formula & system & theory & remark & core-level C 1s binding-energy shift (relative to C bonded to 3 H and Al in gaseous AlMe3) [eV] & initial-state part of the C 1s shift (relative to C bonded to 3 H and Al in gaseous AlMe3) [eV] & final-state (screening) part of the C 1s shift (relative to C bonded to 3 H and Al in gaseous AlMe3) [eV] \\
\hline
(101)-oriented α-cristobalite SiO$_{2}$ with a single-silanol surface concentration of 4.9 × 10¹⁴ cm⁻² & C atom (in CH4AlO; bonded to 3 H and Al) of the adsorbed product of the step O-AlMe2* + H2O → O-AlMe(OH)* + CH4 (earlier: AlMe3 monomer binds at O-H and loses Me as CH4), surface coverage 0.61 nm⁻² & r2SCAN ΔSCF on r2SCAN+rVV10 geometries & not checked against measurements; the product may have lower forms & -0.34 & 0.13 & -0.47 \\